DFT results

ωB97M-V/C-PCM//B3LYP-D4 predicts that the aqueous-phase hydrolysis of the Al-O linkage by water in the Al(OH)F(H2O)-OAl(OH)2(H2O) cluster representing Al2O3 (neat H₂O, hydrolytic route, 3 added explicit H₂O) (remark: this method missed its lab check; the metal has fewer neighbors than in many solids, so may react far more easily than its film; the metal may hold too few waters; ωB97M-V's barriers on metals are below measured ones; forms with a further bridge, which can be much lower, were left out) has a Gibbs energy barrier at 25 °C (largest rise from the reactants or any minimum reached first) of 37.5 kJ/mol and a log10 of the Eyring rate per bond in s⁻¹ (25 °C, in pure water) of 6.2.

PBE0-D3(BJ)/SMD//B3LYP-D4 gives the aqueous cleavage of the Al-N bond of [Al(OH)3-NH2]⁻ (a cluster model of AlN in an alkali) by H2O2 (keeping its O-O bond) (3 additional explicit water molecules, 1 M etchant, pathway in which the metal first binds the incoming group) (remark: this method missed its lab check; the metal has fewer neighbors than in many solids, so may react far more easily than its film; the metal may hold too few waters; ωB97M-V's barriers on metals are below measured ones) a Gibbs energy barrier at 25 °C (largest rise from the reactants or any minimum reached first) of 39.3 kJ/mol and a log10 of the Eyring rate per bond in s⁻¹ (25 °C, 1 mol/L of etchant) of 5.9.

DLPNO-CCSD(T)/CBS//B3LYP-D4 plus ωB97M-V/SMD solvation gives the aqueous cleavage of the Si-Si bond of Si(BH3⁻)(SiH3)(OH)-SiH3 (a cluster model of silicon with boron) by OH⁻ (adduct-free direct alternative to the lowest reaction path identified, at 1 M etchant with 3 more explicit waters) (remark: this method missed its lab check; continuum solvation is poor at so high a charge) a Gibbs energy barrier at 25 °C (largest rise from the reactants or any minimum reached first) of 84.2 kJ/mol.

LC-ωPBE-D3(BJ)/SMD//B3LYP-D4 predicts that the aqueous cleavage of the Si-N bond of Si(NH2)2F-NH2 (a cluster model of silicon nitride) by acid hydrolysis with H3O⁺ (3 further explicit waters, etchant at 1 mol/L, associative path) (remark: this method missed its lab check; ωB97M-V's Si-N barriers are far below those from measured etch rates) has a Gibbs energy barrier at 25 °C (largest rise from the reactants or any minimum reached first, even off the path) of 42.9 kJ/mol and a log10 of the Eyring rate per bond in s⁻¹ (25 °C, 1 mol/L of etchant) of 5.3.